DFT results

Task: estimate the vdW-DF-cx result for GeSi2N4 [Pm, #6].
Answer: me* 0.45 mₑ

Q: What does LDA give for W3MoSe4Te3S [Pm, #6] ([100]–[010] shear strain: +2.25%) (remark: doubtful)?
A: The me* is 0.44 mₑ.

Task: estimate the PBE+SOC result for a sheet of SbNbC2 (uniaxial strain of +2.4% in the sheet plane, transverse to the shortest primitive vector).
Answer: me* 0.27 mₑ

Q: What does PBEsol give for K2CoI4 [P2_1/m, #11] (remark: doubtful)?
A: The me* is 2.41 mₑ.

Task: estimate the r2SCAN+rVV10 result for Tl2BrCl [P4/mmm, #123].
Answer: me* 0.25 mₑ

Q: What does PBEsol give for SnSiGeO6 [P1, #1] (+2.4% biaxial (010) strain at constant perpendicular cell length)?
A: The me* is 0.49 mₑ.

Q: What does LDA give for HgZnPI [Pmm2] (-1% biaxial strain in the (001) plane)?
A: The me* is 0.15 mₑ.

Task: estimate the PBEsol result for Pb2HfSnO6 [Pmm2, #25] (+0.8% strain applied along the [100] axis).
Answer: me* 0.33 mₑ

Q: What does PBEsol give for ScAlO3 [R3c, #161] (remark: doubtful)?
A: The me* is 2.73 mₑ.

Q: What does PBE give for Al2Se3 [R-3c, #167]?
A: The me* is 0.10 mₑ.

Task: estimate the PBEsol result for ZrSi3O8 [C2, #5] (under 9 GPa).
Answer: me* 2.77 mₑ

Q: What does PBE give for defect chalcopyrite ZnGa2Se4 ((001)-plane biaxial strain: -2%)?
A: The me* is 0.14 mₑ.

Q: What does GLLB-SC give for Ga3AlN4 [P3m1, #156] ((0001)-plane biaxial strain: +1%)?
A: The me* is 0.23 mₑ.

Task: estimate the PBE result for Al2PAs [R3m].
Answer: me* 0.32 mₑ

Task: estimate the PBE result for InGa3P4 [Cm, #8] ((100)-plane biaxial strain: +1.2%) (remark: doubtful: the cell isn't fully relaxed).
Answer: me* 0.07 mₑ

Task: estimate the LDA result for Sr2PbHfO6 [Fm-3m, #225].
Answer: me* 0.33 mₑ